- hexagonal gallium mononitride, Fe interstitial, charge +1, spin 3/2, about C3v symmetry, nucleus: Ga with 4 N at 1.94 to 1.97 Å, 4.06 Å from the atom with the most spin, mean of 3 alike: HSE06 (remark: the isotropic part lacks core polarization) principal ⁶⁹Ga hyperfine value (smallest in size) 8.50 MHz, principal ⁶⁹Ga hyperfine value (middle in size) 8.86 MHz, principal ⁶⁹Ga hyperfine value (largest in size) 11.3 MHz